clean CoSi2(111) surface with Si–Co–Si trilayer termination, surface Co atom (bonded to 7 Si, and to I of the adsorbate; 0.6 Å below the adsorbate-free surface's top heavy atom) beside reacted TiI4 (split into I3Ti (on Co and Si) and I (on Co and Si)), adsorption density 0.91 nm⁻² | r²SCAN+rVV10 (remark: other products may be lower) | shortest bond length Co-Si: 2.19 Å | longest bond length Co-Si: 2.36 Å | bond length Co-I (to the adsorbate): 2.66 Å